CoPt5Si3 (space group I-4m2, #119) | HSE06 | formation energy: -0.75 eV/atom
Sr2SnTe3 (space group P-3m1, #164) | SCAN | electron effective mass: 0.25 m_0